Relaxed structures from a DFT study of interstitial Cu at the Ga core of the 90° Shockley partial in GaSb (F-43m)

They can include metastable forms and reference structures, such as a clean host or a free molecule. Learned potentials proposed many of the starting structures, and made any amorphous part.

The defect in the dipole's cell (CuGa288Sb288, charge +1), relaxed in r2SCAN:
577
Lattice="21.2393 -21.3152 0.0118 23.7565 21.3152 -0.032 0 0 17.3492" pbc="T T T"
Sb 16.972 -14.64 0.006
Sb 24.481 -14.647 0.003
Ga 19.481 -13.75 0.009
Sb 11.881 -11.104 0.015
Sb 19.443 -11.088 0.008
Sb 26.915 -11.069 0
Ga 21.951 -10.205 0.006
Sb 29.426 -7.558 -0.003
Sb 21.984 -7.545 0.008
Ga 16.985 -6.653 0
Ga 24.491 -6.652 0.004
Ga 31.918 -6.7 0.019
Ga 9.3 -6.634 0.009
Sb 9.206 -3.967 0.002
Sb 24.612 -3.992 0.004
Sb 31.968 -4.05 0.017
Ga 4.144 -3.106 0.006
Ga 19.66 -3.11 0.003
Ga 27.123 -3.094 -0.004
Sb 20.026 -0.464 -0.006
Ga 8.583 0.422 0.023
Ga 1.218 0.451 0.017
Sb 22.853 3.107 0.001
Sb 38.349 3.06 0.002
Sb 15.482 3.24 0.018
Ga 25.378 4.015 -0.001
Ga 40.844 4.016 -0.015
Ga 17.977 4.054 0.018
Sb 33.095 6.602 0.021
Sb 18.054 6.685 0.015
Sb 25.496 6.67 0
Ga 28.019 7.548 0.002
Ga 35.626 7.517 -0.01
Ga 20.542 7.563 0.004
Sb 13.119 10.173 -0.007
Sb 20.568 10.209 0.005
Sb 28.059 10.211 -0.003
Ga 15.603 11.041 0.031
Ga 23.056 11.106 -0.006
Ga 30.577 11.092 0.009
Sb 23.02 13.762 -0.011
Sb 30.551 13.762 -0.011
Ga 18.052 14.57 -0.013
Ga 25.512 14.654 -0.016
Sb 25.406 17.311 -0.025
Ga 20.403 18.18 -0.019
Sb 3.758 -0.451 0.066
Ga 33.072 3.908 0.068
Sb 15.581 13.677 0.071
Ga 34.468 -3.261 0.189
Ga 14.98 0.681 0.371
Sb 34.989 -0.682 0.694
Ga 12.68 0.567 1.365
Sb 37.628 -0.658 1.916
Sb 13.229 -3.888 1.991
Sb 30.62 -11.088 2.146
Ga 13.176 -6.577 2.087
Ga 15.863 -3.067 2.148
Sb 31.105 -0.498 2.122
Ga 26.283 0.463 2.095
Ga 42.514 0.471 2.133
Sb 11.776 3.166 2.088
Ga 7.009 4.074 2.113
Ga 9.403 7.603 2.097
Sb 21.652 17.285 2.148
Ga 24.12 18.194 2.142
Sb 23.777 20.853 2.148
Sb 18.385 -18.194 2.174
Ga 20.873 -17.291 2.175
Sb 20.749 -14.64 2.173
Sb 28.177 -14.607 2.15
Ga 15.656 -13.801 2.176
Ga 23.24 -13.751 2.17
Sb 15.652 -11.113 2.168
Sb 23.198 -11.097 2.17
Ga 33.122 -10.284 2.165
Ga 10.621 -10.177 2.188
Ga 18.175 -10.213 2.179
Ga 25.686 -10.197 2.172
Sb 33.113 -7.659 2.168
Sb 10.634 -7.48 2.17
Sb 18.214 -7.539 2.186
Sb 25.714 -7.547 2.171
Ga 20.741 -6.66 2.179
Ga 28.208 -6.669 2.164
Sb 5.453 -3.968 2.186
Sb 20.869 -3.997 2.185
Sb 28.304 -4.014 2.165
Ga 38.006 -3.273 2.168
Ga 30.799 -3.155 2.189
Ga 23.396 -3.092 2.17
Ga 7.962 -3.03 2.21
Sb 16.46 -0.45 2.236
Sb 23.733 -0.443 2.153
Ga 5.05 0.469 2.212
Ga 18.944 0.451 2.197
Sb 4.58 3.111 2.16
Sb 19.151 3.105 2.179
Sb 26.634 3.109 2.154
Ga 36.933 3.856 2.164
Ga 21.648 4.007 2.173
Ga 29.205 3.968 2.161
Ga 14.253 4.098 2.175
Sb 29.292 6.642 2.162
Sb 36.883 6.565 2.153
Sb 14.32 6.722 2.184
Sb 21.762 6.661 2.171
Ga 16.822 7.541 2.184
Ga 31.838 7.5 2.204
Ga 24.26 7.566 2.168
Sb 16.842 10.177 2.195
Sb 24.302 10.224 2.166
Sb 31.865 10.195 2.175
Ga 19.32 11.078 2.174
Ga 26.807 11.116 2.163
Sb 19.286 13.726 2.171
Sb 26.786 13.779 2.156
Ga 21.76 14.632 2.159
Ga 29.294 14.68 2.159
Ga 35.588 -6.815 2.279
Sb 7.644 -0.362 2.346
Sb 34.286 3.009 2.291
Sb 35.562 -4.184 2.378
Ga 33.551 0.443 2.611
Cu 10.992 0.951 3.246
Sb 12.875 -0.583 3.987
Sb 41.231 -0.464 4.24
Ga 29.874 0.449 4.242
Ga 38.655 0.451 4.198
Sb 22.123 -18.201 4.342
Ga 24.593 -17.294 4.344
Sb 16.969 -14.655 4.339
Sb 24.474 -14.648 4.341
Ga 19.48 -13.762 4.341
Ga 26.948 -13.754 4.336
Sb 19.446 -11.102 4.341
Sb 26.901 -11.111 4.338
Ga 14.394 -10.172 4.327
Ga 21.954 -10.215 4.34
Ga 29.383 -10.247 4.325
Sb 21.99 -7.556 4.34
Sb 29.38 -7.616 4.333
Sb 14.413 -7.479 4.301
Ga 31.88 -6.848 4.337
Ga 24.491 -6.654 4.338
Ga 9.384 -6.533 4.348
Sb 31.882 -4.232 4.332
Sb 24.611 -3.999 4.334
Sb 9.394 -3.822 4.345
Ga 4.116 -3.111 4.342
Ga 12.062 -3.132 4.251
Ga 27.115 -3.104 4.33
Sb 3.764 -0.451 4.331
Sb 27.386 -0.451 4.305
Ga 1.252 0.463 4.316
Sb 15.446 3.115 4.311
Sb 22.868 3.108 4.338
Sb 38.317 3.094 4.317
Sb 8.162 3.285 4.339
Ga 17.94 3.995 4.345
Ga 25.394 4.009 4.327
Ga 40.841 4.002 4.303
Ga 10.609 4.208 4.289
Sb 18.035 6.645 4.349
Sb 25.512 6.673 4.33
Sb 10.639 6.815 4.279
Ga 20.526 7.538 4.338
Ga 35.627 7.5 4.333
Ga 13.129 7.619 4.348
Ga 28.036 7.561 4.326
Sb 13.12 10.237 4.347
Sb 20.559 10.188 4.336
Sb 28.084 10.233 4.325
Ga 23.046 11.096 4.335
Ga 30.607 11.135 4.334
Sb 23.012 13.752 4.329
Sb 30.614 13.824 4.321
Ga 18.056 14.598 4.348
Ga 25.503 14.645 4.322
Sb 25.389 17.3 4.312
Ga 20.412 18.2 4.311
Sb 11.881 -11.115 4.35
Ga 16.959 -6.62 4.354
Sb 39.22 -4.071 4.362
Sb 17.057 -3.946 4.366
Ga 19.631 -3.088 4.351
Sb 20.003 -0.442 4.427
Ga 15.307 0.456 4.409
Ga 22.551 0.457 4.362
Sb 30.432 3.064 4.358
Sb 33.089 6.59 4.405
Ga 15.622 11.039 4.372
Sb 15.605 13.663 4.41
Ga 34.291 -3.289 4.543
Ga 8.857 0.738 4.53
Ga 33.055 3.895 4.466
Sb 33.803 -0.695 5.067
Ga 11.251 0.657 5.742
Sb 31.152 -0.669 6.262
Sb 37.667 -0.505 6.431
Ga 42.496 0.457 6.413
Sb 11.82 3.19 6.383
Sb 18.359 -18.205 6.508
Ga 20.855 -17.306 6.511
Sb 20.737 -14.65 6.514
Sb 28.174 -14.584 6.529
Ga 23.23 -13.763 6.515
Ga 15.703 -13.749 6.507
Sb 15.675 -11.079 6.493
Sb 23.187 -11.108 6.514
Sb 30.622 -11.076 6.503
Ga 10.621 -10.182 6.519
Ga 18.196 -10.202 6.508
Ga 25.675 -10.213 6.506
Ga 33.116 -10.245 6.53
Sb 25.696 -7.565 6.509
Sb 33.11 -7.621 6.534
Sb 10.633 -7.486 6.519
Sb 18.233 -7.539 6.505
Ga 20.756 -6.659 6.508
Ga 28.189 -6.706 6.504
Ga 13.176 -6.6 6.505
Sb 28.254 -4.064 6.506
Sb 5.439 -3.986 6.5
Sb 20.884 -4.002 6.506
Sb 13.24 -3.915 6.506
Ga 30.744 -3.27 6.481
Ga 37.964 -3.169 6.509
Ga 23.41 -3.098 6.506
Ga 7.939 -3.039 6.488
Sb 23.758 -0.451 6.52
Sb 7.447 -0.39 6.497
Ga 4.928 0.47 6.501
Ga 26.264 0.48 6.496
Sb 4.579 3.123 6.505
Sb 19.129 3.093 6.518
Sb 26.615 3.123 6.507
Ga 14.311 4.031 6.491
Ga 21.64 3.994 6.504
Ga 29.166 4.006 6.497
Ga 37.038 3.986 6.524
Ga 7.005 4.104 6.54
Sb 14.332 6.673 6.494
Sb 21.756 6.654 6.506
Sb 29.277 6.669 6.505
Sb 36.949 6.653 6.499
Ga 16.822 7.534 6.52
Ga 31.814 7.54 6.54
Ga 9.409 7.611 6.474
Ga 24.26 7.553 6.499
Sb 16.844 10.174 6.538
Sb 24.302 10.213 6.499
Sb 31.856 10.22 6.512
Ga 19.327 11.063 6.507
Ga 26.808 11.103 6.495
Sb 19.301 13.707 6.501
Sb 26.782 13.767 6.488
Ga 21.765 14.645 6.495
Ga 29.289 14.663 6.486
Sb 21.659 17.303 6.485
Ga 24.131 18.209 6.481
Sb 23.807 20.87 6.451
Ga 35.597 -6.801 6.584
Ga 15.828 -3.024 6.559
Ga 18.71 0.45 6.596
Sb 34.518 3.06 6.636
Sb 35.569 -4.171 6.65
Sb 16.113 -0.365 6.77
Ga 35.24 0.489 6.945
Sb 11.052 -0.425 8.207
Ga 11.717 -3.031 8.546
Ga 38.906 0.436 8.549
Ga 30.138 0.451 8.546
Sb 27.552 -0.454 8.6
Sb 41.389 -0.468 8.618
Sb 30.469 3.093 8.638
Ga 10.681 4.097 8.589
Sb 10.645 6.723 8.62
Sb 25.415 17.32 8.648
Sb 22.114 -18.207 8.681
Ga 24.584 -17.305 8.686
Sb 16.972 -14.64 8.682
Sb 24.483 -14.648 8.682
Ga 19.481 -13.75 8.685
Ga 26.942 -13.701 8.687
Sb 11.88 -11.104 8.693
Sb 19.443 -11.088 8.684
Sb 26.914 -11.063 8.682
Ga 14.407 -10.213 8.671
Ga 21.952 -10.204 8.682
Ga 29.404 -10.191 8.671
Sb 29.424 -7.551 8.678
Sb 14.453 -7.538 8.65
Sb 21.985 -7.544 8.685
Ga 16.988 -6.656 8.678
Ga 24.491 -6.652 8.681
Ga 31.919 -6.698 8.696
Ga 9.303 -6.626 8.684
Sb 39.21 -4.101 8.653
Sb 9.211 -3.956 8.681
Sb 17.113 -3.994 8.678
Sb 24.612 -3.992 8.681
Sb 31.968 -4.048 8.693
Ga 4.154 -3.095 8.683
Ga 19.663 -3.111 8.68
Ga 27.123 -3.095 8.673
Sb 20.028 -0.465 8.691
Sb 3.822 -0.435 8.722
Ga 1.262 0.454 8.68
Ga 8.584 0.461 8.716
Ga 22.537 0.461 8.666
Sb 8.257 3.133 8.657
Sb 22.854 3.108 8.679
Sb 38.349 3.061 8.677
Sb 15.52 3.239 8.691
Ga 33.071 3.908 8.744
Ga 25.378 4.015 8.674
Ga 40.844 4.016 8.66
Ga 17.999 4.062 8.685
Sb 33.094 6.601 8.697
Sb 18.067 6.693 8.688
Sb 25.497 6.671 8.675
Ga 28.02 7.55 8.676
Ga 35.626 7.516 8.667
Ga 13.129 7.564 8.662
Ga 20.552 7.57 8.677
Sb 13.123 10.189 8.666
Sb 20.575 10.216 8.679
Sb 28.061 10.214 8.671
Ga 15.608 11.05 8.706
Ga 23.062 11.113 8.668
Ga 30.579 11.096 8.683
Sb 15.584 13.685 8.745
Sb 23.027 13.769 8.663
Sb 30.555 13.768 8.665
Ga 18.055 14.575 8.661
Ga 25.519 14.662 8.658
Ga 20.405 18.183 8.655
Ga 34.468 -3.261 8.865
Ga 14.961 0.679 9.023
Sb 34.989 -0.682 9.37
Ga 12.668 0.665 10.003
Sb 37.628 -0.658 10.59
Sb 13.232 -3.866 10.678
Sb 11.874 3.147 10.715
Sb 18.385 -18.195 10.848
Sb 20.749 -14.641 10.848
Sb 28.183 -14.613 10.83
Ga 23.239 -13.752 10.847
Sb 15.653 -11.116 10.848
Sb 23.198 -11.098 10.847
Sb 30.623 -11.093 10.827
Ga 33.123 -10.283 10.842
Sb 33.113 -7.659 10.844
Sb 10.634 -7.468 10.848
Sb 25.714 -7.545 10.849
Ga 28.208 -6.667 10.845
Ga 13.174 -6.557 10.767
Sb 28.303 -4.012 10.843
Ga 38.006 -3.272 10.842
Ga 23.394 -3.09 10.847
Ga 15.861 -3.047 10.82
Sb 31.106 -0.498 10.798
Sb 23.732 -0.441 10.834
Ga 26.282 0.464 10.772
Ga 42.526 0.471 10.8
Sb 4.589 3.103 10.838
Sb 26.632 3.11 10.832
Ga 36.933 3.856 10.839
Ga 29.204 3.969 10.837
Ga 7.019 4.065 10.8
Ga 14.282 4.15 10.822
Sb 29.292 6.644 10.837
Sb 36.883 6.565 10.828
Sb 21.761 6.66 10.847
Ga 9.411 7.596 10.783
Ga 24.259 7.565 10.844
Sb 24.302 10.224 10.841
Sb 31.866 10.199 10.85
Ga 19.33 11.09 10.848
Ga 26.807 11.117 10.838
Sb 19.292 13.735 10.845
Sb 26.787 13.78 10.831
Ga 21.766 14.639 10.833
Ga 29.294 14.682 10.836
Sb 21.657 17.291 10.821
Ga 24.125 18.197 10.814
Sb 23.795 20.857 10.805
Ga 20.871 -17.294 10.851
Ga 15.656 -13.803 10.853
Ga 10.621 -10.168 10.863
Ga 18.175 -10.212 10.856
Ga 25.684 -10.195 10.853
Sb 18.214 -7.538 10.865
Ga 20.741 -6.658 10.856
Sb 5.456 -3.968 10.861
Sb 20.868 -3.995 10.865
Ga 30.799 -3.155 10.865
Ga 7.962 -3.023 10.894
Sb 16.418 -0.432 10.926
Ga 18.909 0.45 10.882
Ga 5.084 0.461 10.902
Sb 19.146 3.104 10.856
Ga 21.643 4.005 10.85
Sb 14.349 6.759 10.853
Ga 31.837 7.503 10.878
Ga 16.844 7.564 10.857
Sb 16.854 10.195 10.868
Ga 35.588 -6.814 10.954
Sb 34.286 3.009 10.966
Sb 35.562 -4.184 11.052
Sb 7.676 -0.357 11.051
Ga 33.552 0.443 11.287
Sb 12.671 -0.39 12.533
Ga 12.075 -2.983 12.898
Sb 41.236 -0.465 12.907
Ga 29.876 0.45 12.917
Ga 38.659 0.449 12.871
Ga 10.663 4.112 12.911
Sb 10.652 6.738 12.935
Sb 22.121 -18.204 13.016
Ga 24.592 -17.3 13.016
Sb 16.97 -14.657 13.015
Sb 24.476 -14.652 13.015
Ga 19.479 -13.763 13.015
Ga 26.952 -13.76 13.012
Sb 11.881 -11.11 13.024
Sb 19.446 -11.102 13.016
Sb 26.903 -11.116 13.014
Ga 29.386 -10.253 13.004
Ga 14.392 -10.164 13.002
Ga 21.953 -10.215 13.015
Sb 21.99 -7.556 13.016
Sb 29.381 -7.621 13.01
Sb 14.411 -7.469 12.976
Ga 31.881 -6.851 13.014
Ga 24.49 -6.652 13.014
Ga 16.957 -6.61 13.029
Ga 9.385 -6.506 13.025
Sb 31.882 -4.234 13.008
Sb 39.22 -4.072 13.036
Sb 24.61 -3.997 13.01
Sb 17.047 -3.937 13.042
Sb 9.411 -3.794 13.022
Ga 4.112 -3.118 13.016
Ga 19.621 -3.084 13.028
Ga 27.114 -3.102 13.006
Sb 3.755 -0.46 12.999
Sb 27.388 -0.449 12.98
Ga 1.247 0.46 12.986
Ga 22.538 0.458 13.04
Sb 15.431 3.099 12.963
Sb 22.86 3.108 13.017
Sb 30.433 3.065 13.033
Sb 38.317 3.092 12.991
Sb 8.198 3.23 12.996
Ga 17.917 3.986 13.018
Ga 25.388 4.009 13.004
Ga 40.84 4 12.978
Sb 18.032 6.639 13.022
Sb 25.51 6.673 13.006
Ga 20.521 7.534 13.013
Ga 35.627 7.504 13.007
Ga 13.123 7.603 13.018
Ga 28.035 7.562 13.002
Sb 13.116 10.224 13.022
Sb 20.557 10.185 13.011
Sb 28.085 10.235 13
Ga 15.618 11.033 13.046
Ga 23.043 11.093 13.009
Ga 30.608 11.141 13.008
Sb 23.01 13.749 13.003
Sb 30.618 13.83 12.997
Ga 18.055 14.596 13.023
Ga 25.499 14.641 12.996
Sb 25.385 17.296 12.986
Ga 20.412 18.199 12.985
Sb 19.987 -0.438 13.105
Ga 15.15 0.428 13.069
Ga 33.055 3.897 13.141
Sb 33.089 6.593 13.079
Sb 15.604 13.659 13.085
Ga 34.292 -3.291 13.219
Ga 8.79 0.663 13.331
Sb 33.804 -0.697 13.742
Ga 11.071 0.649 14.345
Sb 31.154 -0.669 14.937
Sb 37.67 -0.506 15.104
Ga 42.491 0.454 15.085
Sb 11.809 3.13 15.058
Ga 14.288 4.008 15.141
Ga 9.423 7.567 15.128
Sb 23.798 20.866 15.121
Sb 18.357 -18.208 15.183
Ga 20.852 -17.308 15.184
Sb 20.736 -14.652 15.188
Sb 28.18 -14.609 15.195
Ga 23.229 -13.764 15.185
Ga 15.703 -13.748 15.181
Sb 15.675 -11.078 15.165
Sb 23.187 -11.109 15.187
Sb 30.629 -11.11 15.171
Ga 33.114 -10.256 15.204
Ga 10.621 -10.175 15.193
Ga 18.195 -10.199 15.181
Ga 25.674 -10.214 15.178
Sb 25.696 -7.566 15.183
Sb 33.109 -7.63 15.21
Sb 10.632 -7.478 15.19
Sb 18.231 -7.537 15.177
Ga 20.755 -6.658 15.182
Ga 28.189 -6.706 15.177
Ga 13.167 -6.563 15.165
Sb 28.254 -4.064 15.18
Sb 5.424 -4.009 15.175
Sb 20.881 -4.001 15.178
Sb 13.216 -3.871 15.153
Ga 30.744 -3.27 15.156
Ga 37.964 -3.172 15.184
Ga 7.917 -3.059 15.163
Ga 23.407 -3.097 15.18
Ga 15.807 -3.013 15.233
Sb 23.759 -0.451 15.19
Sb 7.327 -0.443 15.237
Ga 4.848 0.454 15.205
Ga 26.265 0.482 15.17
Sb 4.58 3.114 15.173
Sb 19.107 3.092 15.195
Sb 26.615 3.124 15.181
Ga 21.624 3.99 15.183
Ga 29.166 4.007 15.172
Ga 37.039 3.986 15.198
Ga 7.02 4.073 15.183
Sb 21.749 6.649 15.182
Sb 14.325 6.654 15.166
Sb 29.278 6.67 15.18
Sb 36.95 6.654 15.173
Ga 16.812 7.525 15.191
Ga 24.254 7.547 15.175
Ga 31.815 7.542 15.214
Sb 16.838 10.165 15.212
Sb 24.295 10.206 15.174
Sb 31.857 10.223 15.186
Ga 19.322 11.057 15.18
Ga 26.802 11.094 15.17
Sb 19.297 13.702 15.176
Sb 26.771 13.755 15.163
Ga 21.761 14.641 15.169
Ga 29.276 14.647 15.159
Sb 21.655 17.299 15.16
Ga 24.126 18.204 15.155
Ga 35.595 -6.806 15.259
Sb 35.569 -4.175 15.325
Ga 18.67 0.451 15.265
Sb 34.519 3.06 15.309
Sb 16.06 -0.353 15.42
Ga 35.243 0.489 15.618
Sb 11.063 -0.426 16.86
Ga 11.702 -3.022 17.218
Ga 38.906 0.434 17.224
Ga 30.139 0.451 17.22
Ga 10.634 4.063 17.231
Ga 24.584 -17.302 17.349
Ga 26.944 -13.709 17.347
Ga 14.405 -10.206 17.339
Ga 29.406 -10.201 17.331
Sb 14.448 -7.529 17.307
Sb 39.208 -4.105 17.329
Sb 17.108 -3.991 17.343
Sb 27.553 -0.454 17.272
Sb 41.388 -0.47 17.294
Ga 22.536 0.461 17.332
Sb 8.225 3.096 17.324
Sb 30.471 3.093 17.311
Sb 10.642 6.695 17.298
Ga 13.124 7.545 17.333
Sb 22.112 -18.206 17.354
